When Ga3 La2 P1 Pt4 (P4̄m2) is calculated with r2SCAN, the minimum Pt–Ga interatomic distance is 2.48 Å, the minimum Pt–P interatomic distance is 2.48 Å and the minimum La–Ga interatomic distance is 3.26 Å.
We ran r2SCAN+rVV10 on Cs4 F2 H3 K1 (Immm) and found that its minimum K–F interatomic distance is 2.75 Å and its minimum Cs–H interatomic distance is 2.98 Å.
When Cs3 Cu2 I5 (Pnma) is calculated with r2SCAN+rVV10, the d_NN(Cu–Cu) is 2.45 Å, the minimum Cu–I interatomic distance is 2.50 Å and the minimum Cs–I interatomic distance is 3.70 Å.
When GdBr3·6H2O (P2/c) is calculated with r2SCAN+rVV10, the minimum O–H interatomic distance is 0.97 Å, the minimum H–Br interatomic distance is 2.26 Å and the minimum Gd–O interatomic distance is 2.36 Å.
When Sr8NiAu2 (C2/m) is calculated with r2SCAN, the minimum Sr–Ni interatomic distance is 2.92 Å and the minimum Sr–Au interatomic distance is 3.16 Å.
When In2 N1 Ni6 (P4/mmm) is calculated with r2SCAN, the minimum Ni–N interatomic distance is 1.89 Å and the minimum Ni–In interatomic distance is 2.60 Å.
When I6 K2 O18 Zr1 (R3̄) is calculated with r2SCAN, the minimum I–O interatomic distance is 1.81 Å, the minimum Zr–O interatomic distance is 2.08 Å and the minimum K–O interatomic distance is 2.88 Å.
We ran r2SCAN+U+rVV10 on HgMnTiI6 (P312) and found that its minimum Mn–I interatomic distance is 2.89 Å, its minimum Ti–I interatomic distance is 2.90 Å and its minimum Hg–I interatomic distance is 3.07 Å.